At the r²SCAN+rVV10 with PBEsol's Born charges and ε∞ level, rutile-phase TiO₂ containing 1 Al and 1 Ta in place of Ti atoms per 8 formula units (energetically most favorable arrangement found, (110) epilayer strained to match MoO₂, Cm space group, axes of the rutile parent cell with a ≤ b, single-domain fixed-cell response at 0 K) (remark: this method missed its lab check; for one orientation of the dopants; the cell is polar, so this may be a frozen ferroelectric's response; undoped rutile TiO2 comes out much too soft) shows a permittivity between fields of ±1 MV/cm (normal to the film) of 75.9, a polarization induced by 1 MV/cm (normal to the film) of 6.63 μC/cm² and an energy density stored at 1 MV/cm (normal to the film) of 3.23 J/cm³. At the PBEsol level, a coherent rutile TiO₂/SiO₂ multilayer with periodic (110) stacking (1 and 3 cation planes in turn, stress-free, space group Pmm2, the ideal rutile cell's axes a ≤ b, single domain at 0 K and fixed strain) (remark: the same calculation in r2SCAN+rVV10 missed its lab check; its symmetry isn't settled; undoped rutile TiO2 comes out much too soft) shows a permittivity between fields of ±1 MV/cm (normal to the layers) of 17.2, a polarization induced by 1 MV/cm (normal to the layers) of 1.43 μC/cm² and an energy density stored at 1 MV/cm (normal to the layers) of 0.72 J/cm³.